According to rVV10, nitrogen incorporated on the selenium sublattice (site 2 of 2) in Mo4SSe2Te5 in No. 8 (sublattice concentration 1/4) has a substitution energy of 1.15 eV.